Computed values

W$_2$TeSe$_3$ (P3m1); r2SCAN+rVV10; E$_f$ -0.46 eV/atom
Mn2 Si2 Y1 (I4/mmm, no. 139); r2SCAN; shear modulus 90 GPa; elastic modulus (E) 219 GPa
K5In4I9 (I4/mmm); HSE06 with spin-orbit coupling; ΔE$_g$ (smallest vertical gap minus band gap, HSE06 with SOC) 0.00 eV; decrease in the HSE06 bandgap on including SOC 0.08 eV
Hf$_9$GaGe$_4$ (I4/mcm); r2SCAN; bulk modulus 137 GPa
InO(NO$_3$) (Pcca); G₀W₀@r2SCAN; calculated G0W0 band gap 4.39 eV
NiPS3 (C2/m); HSE06; calculated minimum vertical gap between the valence and conduction bands 3.00 eV [observed: band gap = 1.6 eV (monoclinic, approximate)]
gamma-Y$_2$Si$_2$O$_7$ (P2$_1$/c); r2SCAN; shear modulus 66 GPa; elastic modulus (E) 172 GPa [observed: shear modulus = 61 GPa (γ, ceramic), Young's modulus = 155 GPa (γ, ceramic)]
Mn8Co13Sb8 (I-4m2); r2SCAN; E$_f$ -0.15 eV/atom